Formula, Symmetry, Case, Method, Result
ZnBeSeTe, P3m1, "+1.5% biaxial strain in (0001), no Poisson relaxation", PBEsol, mean nearest-neighbour distance 2.352 angstrom; distance from beryllium to the closest atom in its first coordination shell 2.236 angstrom; largest Be–ligand distance in the first coordination shell 2.465 angstrom
MgO, Fm-3m, +2.25% shear strain between [001] and [110], PBEsol, mean nearest-neighbour distance 2.108 angstrom; distance from magnesium to the closest atom in its first coordination shell 2.108 angstrom; largest Mg–ligand distance in the first coordination shell 2.108 angstrom
Pd₂CaSi₂, I4/mmm, using the CaNi₂Si₂ cell parameters, PBEsol, mean nearest-neighbour distance 2.430 angstrom; Pd-site bond length averaged over the 4 nearest neighbours 2.356 angstrom
BiFeV, F4̄3m, using the VFeSb cell parameters, PBEsol, mean nearest-neighbour distance 2.478 angstrom; Bi-site bond length averaged over the 4 nearest neighbours 2.478 angstrom